Simulation summary

compound & space group & functional & first-neighbor distance r(Pu–N) [Å] & first-neighbor distance r(Ca–N) [Å] \\
\hline
Pu3Ca5N8 & R-3m & DFT (r2SCAN) & 2.30 & 2.47 \\